{"compound": "slab model of the orthorhombic Pca21 Hf0.5Zr0.5O2 (101) surface (free-standing, 8 cation layers)", "system": "polar axis c, Hf and Zr in alternate planes, with 1 HF taken up on each face per 37 Å² cell", "method": "r²SCAN+rVV10", "remark": "not checked against measurements; it may have no barrier to the lower form; sensitive to the arrangement of H; only metastable", "vacuum level on the side the polarization points toward minus that on the opposite side [eV]": -2.21}